Computed values

| compound | symmetry | case | functional | remark | substitution energy [eV] |
|---|---|---|---|---|---|
| MnTi₆P₂ | P31m, #157 | tungsten replacing titanium (12-fold site), 1 in 18 | PBEsol | - | 0.44 |
| Al₄Mo | Cm, #8 | platinum replacing molybdenum (10-fold site), 1 in 6 | r2SCAN | - | -0.91 |
| PdCuTe4 | P2/m | P substituting for Te (next to 1 Cu and 2 Pd), 1 in 32 | MACE-MPA-0 (machine-learned potential) | - | 0.77 |
| InCu₂ScO₄ | C2/m, #12 | silver replacing copper (site 2 of 3), 1 in 8 | HSE06 | doubtful: it includes the strain energy of another functional's geometry | 0.85 |
| wurtz-stannite Cu₂MgSiS₄ | - | hafnium replacing magnesium, 1 in 4 | HSE06 | - | 2.62 |
| Zr2MoSi2 | P4/mbm | C substituting for Si, 1 in 12 | HSE06 | - | 2.19 |
| Ba2SrRuO6 | R-3 | S substituting for O, 1 in 18 | MS-PBEl | not the ground state; doubtful: it includes the strain energy of another functional's geometry | 2.09 |
| Ag5SbS4 | Cmc21 | Pb substituting for Sb, 1 in 4 | HSE06 | doubtful: it includes the strain energy of another functional's geometry | 0.65 |
| Y₈Sb₃PTe₄ | R3̄m, #166 | lead replacing antimony, 1 in 6 | PBEsol | - | 1.27 |
| Al₄CuRh₃ | Pmmm, #47 | nickel replacing copper, 1 in 4 | optB86b-vdW | doubtful: it includes the strain energy of another functional's geometry | -0.75 |
| ordered In₀.₂₅Ga₀.₇₅P₀.₇₅As₀.₂₅ | Cm, #8 | antimony replacing phosphorus (site 2 of 4), 1 in 12 | HSE06 | doubtful: it includes the strain energy of another functional's geometry | 0.82 |
| Zr₂HfSSe₅ | P3m1, #156 | arsenic replacing selenium (site 3 of 5), 1 in 20 | SevenNet-l3i5 (machine-learned potential) | doubtful: it includes the strain energy of another functional's geometry | 1.88 |